{"formula": "Cr2TeO6", "sg": "P42/mnm", "xc": "r2SCAN", "ρ [g/cm3]": 5.81, "energy above the convex hull of competing phases [meV/atom]": -77, "cohesion energy [eV per atom]": 4.81}